Simulation summary

According to r²SCAN, La3YP4 in Pm-3m has an isotropic shear modulus μ (Hill approximation) of 50.48 GPa, a VRH Young's modulus of 124.7 GPa, a max. Γ phonon freq. (computed cell) of 241.7 cm^-1, a mixing energy relative to LaP and YP in the Fm-3m structure of 37.16 meV/atom, a polycrystalline Poisson's ratio ν (Hill average) of 0.235 and a polycrystalline longitudinal sound velocity of 5.458 km/s.

At the MACE-MPA-0 (machine-learned potential) level, MgRuSn2O6 in C2/m shows an isotropic shear modulus μ (Hill approximation) of 32.73 GPa, a VRH Young's modulus of 89.20 GPa, a polycrystalline Poisson's ratio ν (Hill average) of 0.362, a polycrystalline longitudinal sound velocity of 4.918 km/s, a transverse elastic wave velocity in the polycrystal of 2.284 km/s and an elastic Debye temperature θD of 333.2 K.

At the SevenNet-0 (machine-learned potential) level, trigonal CsSiO6I in P312 shows an isotropic shear modulus μ (Hill approximation) of 26.04 GPa, a VRH Young's modulus of 67.21 GPa, a C11 of 179.6 GPa, a C12 of 74.15 GPa, a C13 of 14.88 GPa and a C33 of 45.43 GPa.

At the PBEsol level, CuAl2Se3Cl in Cm shows an isotropic shear modulus μ (Hill approximation) of 18.30 GPa, a VRH Young's modulus of 46.48 GPa, a polycrystalline Poisson's ratio ν (Hill average) of 0.270, a polycrystalline longitudinal sound velocity of 3.844 km/s and a transverse elastic wave velocity in the polycrystal of 2.157 km/s.

According to PET-OMAD-S (machine-learned potential), Cs2H2S in I4/mmm has an isotropic shear modulus μ (Hill approximation) of 14.31 GPa, a VRH Young's modulus of 33.88 GPa, a C11 of 42.68 GPa, a C12 of 22.89 GPa, a C13 of -3.65 GPa and a C33 of 47.06 GPa.

At the PET-OMat-S+D3(BJ) (machine-learned potential) level, orthorhombic BeZnTe2 in Pmc21 shows an isotropic shear modulus μ (Hill approximation) of 29.38 GPa, a VRH Young's modulus of 74.63 GPa, a relative energy E_rel (reference: P-4m2 structure) of -3.38 meV/atom, a polycrystalline Poisson's ratio ν (Hill average) of 0.270, a polycrystalline longitudinal sound velocity of 4.115 km/s and a transverse elastic wave velocity in the polycrystal of 2.309 km/s.

At the MACE-MPA-0 (machine-learned potential) level, Mg3Y2Hf in P4/mmm shows an isotropic shear modulus μ (Hill approximation) of 26.26 GPa, a VRH Young's modulus of 66.74 GPa, a C11 of 60.83 GPa, a C12 of 41.00 GPa, a C13 of 42.43 GPa and a C33 of 63.08 GPa.

According to PET-OMat-S (machine-learned potential), rhombohedral ordered In0.5Al2.5N2Sb in R3 has an isotropic shear modulus μ (Hill approximation) of 33.42 GPa, a VRH Young's modulus of 87.88 GPa, a C11 of 146.5 GPa, a C12 of 61.12 GPa, a C13 of 42.23 GPa and a C33 of 131.4 GPa.

At the PBEsol level, monoclinic ZnHg2S3 in Cc shows an isotropic shear modulus μ (Hill approximation) of 20.89 GPa, a VRH Young's modulus of 56.69 GPa, a polycrystalline Poisson's ratio ν (Hill average) of 0.356, a polycrystalline longitudinal sound velocity of 3.724 km/s and a transverse elastic wave velocity in the polycrystal of 1.759 km/s.

According to PET-OMat-S+D3(BJ) (machine-learned potential), monoclinic Mg2HgO3 in C2/c has an isotropic shear modulus μ (Hill approximation) of 57.26 GPa, a VRH Young's modulus of 150.6 GPa, a polycrystalline Poisson's ratio ν (Hill average) of 0.315, a polycrystalline longitudinal sound velocity of 5.390 km/s, a transverse elastic wave velocity in the polycrystal of 2.801 km/s and an elastic Debye temperature θD of 416.2 K.

According to r²SCAN, BaSi2 in P4332 has an isotropic shear modulus μ (Hill approximation) of 38.73 GPa, a VRH Young's modulus of 94.82 GPa, a C11 of 95.08 GPa, a C12 of 38.35 GPa, a C44 of 47.72 GPa and a polycrystalline Poisson's ratio ν (Hill average) of 0.224.

At the PET-OMAD-S (machine-learned potential) level, YScP2 in P4/mmm shows an isotropic shear modulus μ (Hill approximation) of 57.68 GPa, a VRH Young's modulus of 142.3 GPa, a max. Γ phonon freq. (computed cell) of 334.4 cm^-1, a mixing energy relative to ScP and YP in the Fm-3m structure of 50.69 meV/atom, a polycrystalline Poisson's ratio ν (Hill average) of 0.233 and a polycrystalline longitudinal sound velocity of 6.413 km/s.

At the PBEsol level, cubic MgLa3O in Pm-3m shows an isotropic shear modulus μ (Hill approximation) of 34.42 GPa, a VRH Young's modulus of 87.03 GPa, a C11 of 110.7 GPa, a C12 of 36.90 GPa, a C44 of 32.85 GPa and a polycrystalline Poisson's ratio ν (Hill average) of 0.264.

At the PET-OMAD-S (machine-learned potential) level, zinc-blende BeSe in F-43m shows an isotropic shear modulus μ (Hill approximation) of 51.32 GPa, a VRH Young's modulus of 125.6 GPa, a C11 of 124.0 GPa, a C12 of 51.49 GPa, a C44 of 64.80 GPa and a max. Γ phonon freq. (computed cell) of 601.7 cm^-1.

At the PET-MAD-S 1.6 (machine-learned potential) level, orthorhombic ordered Cd0.75Zn0.25S0.5Te0.5 in Pmm2 shows an isotropic shear modulus μ (Hill approximation) of 17.63 GPa, a VRH Young's modulus of 47.27 GPa, a polycrystalline Poisson's ratio ν (Hill average) of 0.341, a polycrystalline longitudinal sound velocity of 3.716 km/s, a transverse elastic wave velocity in the polycrystal of 1.825 km/s and an elastic Debye temperature θD of 200.2 K.

According to PET-MAD-S 1.6+D3(BJ) (machine-learned potential), rhombohedral NaICl6 in R-3 has an isotropic shear modulus μ (Hill approximation) of 8.43 GPa, a VRH Young's modulus of 21.54 GPa, a C11 of 27.40 GPa, a C12 of 9.11 GPa, a C13 of 10.85 GPa and a C33 of 29.47 GPa.

According to MACE-MPA-0 (machine-learned potential), rhombohedral BaInPdCd in R3m has an isotropic shear modulus μ (Hill approximation) of 16.12 GPa, a VRH Young's modulus of 41.57 GPa, a C11 of 72.77 GPa, a C12 of 39.89 GPa, a C13 of 17.20 GPa and a C33 of 34.39 GPa.

According to PET-OMAD-S (machine-learned potential), monoclinic SrWO4 (strontium tungsten oxide) in P2/c has an isotropic shear modulus μ (Hill approximation) of 39.21 GPa, a VRH Young's modulus of 101.9 GPa, a polycrystalline Poisson's ratio ν (Hill average) of 0.299, a polycrystalline longitudinal sound velocity of 4.503 km/s, a transverse elastic wave velocity in the polycrystal of 2.411 km/s and an elastic Debye temperature θD of 334.5 K.

At the PET-OMat-S (machine-learned potential) level, Sr2Se3 in I41md shows an isotropic shear modulus μ (Hill approximation) of 14.40 GPa, a VRH Young's modulus of 37.93 GPa, a C11 of 64.05 GPa, a C12 of 5.98 GPa, a C13 of 26.03 GPa and a C33 of 74.11 GPa.

According to MACE-MPA-0 (machine-learned potential), Heusler HfPd2Sn in Fm-3m has an isotropic shear modulus μ (Hill approximation) of 40.81 GPa, a VRH Young's modulus of 112.0 GPa, a C11 of 175.6 GPa, a C12 of 131.6 GPa, a C44 of 61.66 GPa and a polycrystalline Poisson's ratio ν (Hill average) of 0.372.

At the SevenNet-0 (machine-learned potential) level, tetragonal ordered Ba0.5Sr0.5GaAl in P4mm shows an isotropic shear modulus μ (Hill approximation) of 10.54 GPa, a VRH Young's modulus of 28.22 GPa, a C11 of 49.00 GPa, a C12 of 24.04 GPa, a C13 of 21.76 GPa and a C33 of 34.38 GPa.

At the PET-OMAD-S (machine-learned potential) level, monoclinic ZnInGaHfN4 in Pm shows an isotropic shear modulus μ (Hill approximation) of 53.93 GPa, a VRH Young's modulus of 144.1 GPa, a polycrystalline Poisson's ratio ν (Hill average) of 0.336, a polycrystalline longitudinal sound velocity of 5.385 km/s, a transverse elastic wave velocity in the polycrystal of 2.676 km/s and an elastic Debye temperature θD of 376.9 K.

According to MACE-MPA-0 (machine-learned potential), rhombohedral SrAg2Zn in R3m has an isotropic shear modulus μ (Hill approximation) of 14.13 GPa, a VRH Young's modulus of 37.17 GPa, a C11 of 74.24 GPa, a C12 of 33.77 GPa, a C13 of 18.45 GPa and a C33 of 37.37 GPa.

According to SevenNet-l3i5 (machine-learned potential), cubic MgAuIn in F-43m has an isotropic shear modulus μ (Hill approximation) of 12.33 GPa, a VRH Young's modulus of 34.60 GPa, a C11 of 74.54 GPa, a C12 of 52.03 GPa, a C44 of 13.10 GPa and a polycrystalline Poisson's ratio ν (Hill average) of 0.403.